DFT results

## InGaZnO<sub>4</sub> in the amorphous phase, O atom (neighbours Ga at 1.84 Å (which has 3 O), Zn at 1.95 Å (4 O), Zn at 2.09 Å (4 O), In at 2.56 Å (6 O); 3.19 Å from the defect) at an O vacancy (charge +1; the missing O was bonded to 1 Ga and 2 Zn; nearest metals Ga at 1.7 Å, Zn at 2.1 Å, Zn at 2.4 Å, Ga at 3.2 Å and Ga at 3.4 Å)
LAK on r2SCAN geometries results
remark: not checked against measurements; a learned potential made the glass; it may ionize in a larger cell; this form is never the stable one in HSE06
Fermi contact coupling A<sub>iso</sub> of ¹⁷O: -56.5 MHz
¹⁷O hyperfine tensor eigenvalue closest to zero: -45.5 MHz
intermediate-magnitude ¹⁷O A-tensor principal component: -45.8 MHz
¹⁷O hyperfine principal value (largest in magnitude): -78.1 MHz

## alpha-quartz SiO2 in P3221, C on Si's site next to interstitial H, charge -1, C1 symmetry
RPBE at r2SCAN's lattice results
C-H bond distance at the defect site: 1.099 angstrom